Task: estimate the GGA-PBEsol result for antimony substituting for silicon in wurtzite silicon carbide (25% Sb-doped, under -0.75% (0001) epitaxial strain).
Answer: cell length a 3.052 Å, lattice constant c 5.776 Å, average bond length at the dopant site (4 nearest neighbors) 2.315 Å and per-atom volume change ΔV/V$_{0}$ 13.90 %

Q: What does PBEsol+D3 give for a neutral nitrogen vacancy defect (next to 3 Si) in tetragonal ordered Ge$_{0.5}$Si$_{2.5}$N$_{4}$ [I$\bar{4}$] (supercell of 28 atoms)?
A: The net spin magnetic moment per cell is 0.958 μB and the largest on-site spin moment is 0.286 μB.

Task: estimate the GGA-PBE result for Ag substituting for Cd in hcp Cd [P63/mmc] (under +2% of biaxial strain in the (0001) plane, 6.25% Ag).
Answer: electronic density of states near the Fermi level (within about 0.4 eV) 0.325 states/eV per atom

Q: What does DFT-LDA give for In5GaAs2N4 [Cm]?
A: The volume per atom is 18.0 Å3/atom.

Q: What does GGA-PBE give for the (010) surface of HfZrC2 [Pmmn] (7.0 Å film) (remark: doubtful: it includes the strain energy of another functional's geometry)?
A: The surface energy γ is 1.69 J/m².

Q: What does GGA-PBEsol give for orthorhombic Nb$_{3}$BC [Pmc2$_{1}$]?
A: The volume per atom is 12.0 Å3/atom.

Task: estimate the HSE06@PBE result for hexagonal BeNaCsF$_{4}$ [P6$_{3}$].
Answer: calculated band gap E$_{g}$ 8.50 eV

Q: What does GGA-PBEsol give for cubic Si$_{7}$C [P$\bar{4}$3m]?
A: The volume per atom is 17.2 Å3/atom.

Task: estimate the DFT-LDA result for monoclinic NiCoGeSi (010) [P2$_{1}$/m] (thickness t = 8.1 Å).
Answer: WF 4.61 eV

Task: estimate the GGA-PBEsol result for CuPt-ordered InAs$_{0.5}$Sb$_{0.5}$ (11$\bar{2}$0) [R3m] (thickness t = 6.7 Å).
Answer: E$_{vac}$ − E$_{CBM}$ 4.54 eV

Task: estimate the PET-OMat-S (machine-learned potential) result for Ge6Si3C [Cm].
Answer: volume per atom 20.0 Å3/atom

Task: estimate the DFT-LDA result for the (100) surface of PdNiGe2 [Pmn21] (5.3 Å film).
Answer: electronic density of states near the Fermi level (within about 0.2 eV) 0.450 states/eV per atom